First-principles data

| crystal | symmetry | functional | remark | result | measured |
|---|---|---|---|---|---|
| SnMo4S3Se7 | P3m1, trigonal | r²SCAN+rVV10 | - | crystallographic density Dx 6.142 g/cc; average nearest-neighbor distance 2.522 angstrom; a 3.430 angstrom; c-axis length 30.56 angstrom; average of the 6 shortest interatomic distances from the Mo site 2.517 angstrom | - |
| MoWO5 | Amm2 | DFT-r2SCAN | - | crystallographic density Dx 6.512 g/cc; average nearest-neighbor distance 1.892 angstrom; a 3.781 angstrom; lattice constant b 3.737 angstrom; c-axis length 12.99 angstrom; average of the 6 shortest interatomic distances from the Mo site 1.974 angstrom | - |
| PtZn | P4/nmm, tetragonal | DFT-r2SCAN | - | crystallographic density Dx 14.78 g/cc; average nearest-neighbor distance 2.572 angstrom; a 3.259 angstrom; c-axis length 5.510 angstrom; average of the 12 shortest interatomic distances from the Zn site 2.776 angstrom | - |
| InGaAs2 | I-42d | DFT-HSE06 | - | crystallographic density Dx 5.432 g/cc; average nearest-neighbor distance 2.512 angstrom; a 5.905 angstrom; c-axis length 11.73 angstrom; average bond length from As to its 4 closest atoms 2.554 angstrom | - |
| PbTe2 | I4/mcm | DFT-r2SCAN | - | crystallographic density Dx 7.570 g/cc; average nearest-neighbor distance 2.990 angstrom; a 7.051 angstrom; c-axis length 8.162 angstrom; mean first-shell distance at the Te site 2.783 angstrom | - |
| MgHgZn2Te4 | I-42m | DFT-r2SCAN | - | crystallographic density Dx 5.713 g/cc; average nearest-neighbor distance 2.701 angstrom; a 6.276 angstrom; c-axis length 12.78 angstrom; average bond length from Te to its 4 closest atoms 2.736 angstrom | - |
| Ba4Sr6PdPt | C2/m, monoclinic | DFT-r2SCAN | - | crystallographic density Dx 3.742 g/cc; average nearest-neighbor distance 3.476 angstrom; a 7.508 angstrom; lattice constant b 22.59 angstrom; c-axis length 7.508 angstrom; lattice angle β of the conventional cell 106.3 deg | - |
| CSi3 | Cmcm, orthorhombic | DFT-r2SCAN | - | crystallographic density Dx 2.689 g/cc; average nearest-neighbor distance 1.934 angstrom; a 7.054 angstrom; lattice constant b 9.914 angstrom; c-axis length 3.400 angstrom; average of the 4 shortest interatomic distances from the C site 1.952 angstrom | - |
| ZrSc7Sn4 | I-42m, tetragonal | DFT-r2SCAN | - | crystallographic density Dx 5.129 g/cc; average nearest-neighbor distance 3.006 angstrom; a 6.029 angstrom; c-axis length 15.69 angstrom; average of the 9 shortest interatomic distances from the Sn site 3.048 angstrom | - |
| RbNaPtH2 | R3m, rhombohedral | DFT-r2SCAN | - | crystallographic density Dx 4.081 g/cc; average nearest-neighbor distance 2.109 angstrom; a 4.768 angstrom; c-axis length 18.95 angstrom; average of the 7 shortest interatomic distances from the Na site 2.992 angstrom | - |
| Mn5Cu | Cmmm, orthorhombic | DFT-PBEsol | doubtful | crystallographic density Dx 8.646 g/cc; average nearest-neighbor distance 2.471 angstrom; a 3.534 angstrom; lattice constant b 10.58 angstrom; c-axis length 3.474 angstrom; average of the 12 shortest interatomic distances from the Cu site 2.486 angstrom | - |
| Rb2O | R-3m, rhombohedral | DFT-PBEsol | - | crystallographic density Dx 3.284 g/cc; average nearest-neighbor distance 2.732 angstrom; a 4.187 angstrom; c-axis length 37.35 angstrom; minimum Rb–neighbor distance d_min 2.727 angstrom | Rb2O (cubic, Fm-3m): density 4 g/cm³ (298 K) |